{"formula": "KNi8Be4P3", "sg": "P4/mmm", "xc": "DFT (r2SCAN)", "remark": "the magnetic order is undecided", "magnetization M [μB/atom]": 0.0}
{"formula": "HfTi₂SbN₂", "sg": "P6₃/mmc", "xc": "DFT (PBEsol)", "magnetization M [μB/atom]": 0.0}
{"formula": "KCuCO3", "sg": "Ibca", "xc": "DFT (r2SCAN)", "magnetization M [μB/atom]": 0.0}
{"formula": "double perovskite Ba2YBiO6", "sg": "Fm-3m", "xc": "hybrid DFT (HSE06)", "magnetization M [μB/atom]": 0.0}
{"formula": "CsNaLi6Si8O20", "sg": "Pm", "xc": "r2SCAN+rVV10", "magnetization M [μB/atom]": 0.0}
{"formula": "Cs₃CuWSeS₄", "sg": "P2₁/m", "xc": "r2SCAN+rVV10", "magnetization M [μB/atom]": 0.0}
{"formula": "Sr₁₈Co₁₂O₃₅", "sg": "P1", "xc": "r2SCAN+U", "remark": "the magnetic order is undecided", "magnetization M [μB/atom]": 0.0}
{"formula": "WReGa", "sg": "P4/nmm", "xc": "vdW-DF-cx", "magnetization M [μB/atom]": 0.0}
{"formula": "Ti₃W₂Pt₂C₄", "sg": "R3̄m", "xc": "DFT (r2SCAN)", "magnetization M [μB/atom]": 0.0}
{"formula": "KHf₄Si₆Te₂", "sg": "Cmmm", "xc": "r2SCAN+rVV10", "magnetization M [μB/atom]": 0.0}
{"formula": "Sc2VC2", "sg": "P-3m1", "xc": "DFT (r2SCAN)", "magnetization M [μB/atom]": 0.0}
{"formula": "Cs₈NiPt₃As₈", "sg": "C2/m", "xc": "hybrid DFT (HSE06)", "magnetization M [μB/atom]": 0.0}
{"formula": "Sc2Zr6Ga3C4Cl", "sg": "P-6m2", "xc": "DFT (r2SCAN)", "magnetization M [μB/atom]": 0.0}
{"formula": "BiMg₆RhSn₁₀O₃₀", "sg": "Cm", "xc": "hybrid DFT (HSE06)", "magnetization M [μB/atom]": 0.0}
{"formula": "CaNd2Ga2O7", "sg": "Cc", "xc": "DFT (r2SCAN)", "remark": "4f moments left out", "magnetization M [μB/atom]": 0.0}
{"formula": "HfAl₂Si", "sg": "I4/mmm", "xc": "DFT (r2SCAN)", "magnetization M [μB/atom]": 0.0}
{"formula": "Mg2CoNiIr2", "sg": "Ama2", "xc": "DFT (r2SCAN)", "magnetization M [μB/atom]": 0.0}
{"formula": "SrLa₆Zr₇N₁₄", "sg": "R3̄", "xc": "DFT (r2SCAN)", "magnetization M [μB/atom]": 0.0}
{"formula": "Ge9Si8", "sg": "R-3m", "xc": "hybrid DFT (HSE06)", "magnetization M [μB/atom]": 0.0}
{"formula": "Sr₄PtTi₃O₁₂", "sg": "P4/mnc", "xc": "DFT (r2SCAN)", "magnetization M [μB/atom]": 0.0}
{"formula": "Li₄HgCdSn₂S₈", "sg": "P4̄2m", "xc": "r2SCAN+rVV10", "magnetization M [μB/atom]": 0.0}
{"formula": "antiperovskite rubidium auride oxide", "xc": "r2SCAN+rVV10", "magnetization M [μB/atom]": 0.0}
{"formula": "Ba₃LaBC₂₅F₅", "sg": "R3", "xc": "DFT (r2SCAN)", "magnetization M [μB/atom]": 0.0}
{"formula": "CrFeCo₃RhSi₂", "sg": "Pmm2", "xc": "DFT (r2SCAN)", "magnetization M [μB/atom]": 1.2}
{"formula": "Zr₅Si₃C", "sg": "P6₃/mcm", "xc": "DFT (r2SCAN)", "magnetization M [μB/atom]": 0.0}
{"formula": "Eu₆ClF₁₃", "sg": "P2₁/c", "xc": "DFT (r2SCAN)", "remark": "the magnetic order is undecided", "magnetization M [μB/atom]": 2.0}
{"formula": "RhV₃O₉", "sg": "P6₃/mmc", "xc": "DFT (r2SCAN)", "magnetization M [μB/atom]": 0.0}
{"formula": "Rh₄HgZnTe₂", "sg": "P4mm", "xc": "DFT (r2SCAN)", "magnetization M [μB/atom]": 0.0}
{"formula": "NiCu₂Zn₂", "sg": "I4/mmm", "xc": "DFT (r2SCAN)", "magnetization M [μB/atom]": 0.0}
{"formula": "HfMo₂O₈ (hafnium molybdate)", "sg": "C222", "xc": "hybrid DFT (HSE06)", "magnetization M [μB/atom]": 0.0}
{"formula": "low-temperature LiGaSi₂O₆ clinopyroxene", "xc": "DFT (r2SCAN)", "magnetization M [μB/atom]": 0.0}
{"formula": "Cs₃Mo₂O₈", "sg": "C2/m", "xc": "r2SCAN+U", "remark": "the magnetic order is undecided", "magnetization M [μB/atom]": 0.1}